{"compound": "intermetallic Mg2Ga (21-30) surface", "space_group": "P-62c, #190", "method": "DFT-r2SCAN", "E_surf [J/m^2]": 0.83}
{"compound": "defect chalcopyrite zinc gallium telluride", "method": "r2SCAN+rVV10", "magnetization M [Bohr magnetons per atom]": 0.00}
{"compound": "rock-salt strontium oxide", "method": "DFT-r2SCAN", "D_calc [g/cm^3]": 5.01, "E_hull (compound itself excluded from the hull) [meV per atom]": -830, "cohesive energy of the solid [eV/atom]": 5.29, "experimental value": "density = 4.99 g/cm³ (rock salt, 300 K, X-ray density), cohesive energy = 1002 kJ/mol (heats of formation)"}
{"compound": "Na3BrCl2", "space_group": "P-3m1, #164", "method": "DFT-HSE06", "theoretical electronic band gap [eV]": 5.53}